Computed values

[optB88-vdW//rev-vdW-DF2] the reaction CuI* + Al* → AlI* + Cu* on Al/Cu-terminated η2-CuAl(001) (axes b < c < a) (remark: this method puts whole depositions too far uphill): reaction energy for separately adsorbed reactants and products = 0.41 eV
[RPBE//r²SCAN+rVV10] RuAl(110) with a terrace F coverage of 9.0 nm⁻², etch step *RuF4 + *F → RuF5(g) (the Ru is an adatom, and takes F from the terrace), 1.00 nm² cell (remark: not checked against measurements; includes a rearrangement of the surface; its electronic state is in doubt; other bonds change too; r2SCAN+rVV10's magnetism here may be an artefact; the initial surface has a lower form): surface reaction energy before product desorption = -1.74 eV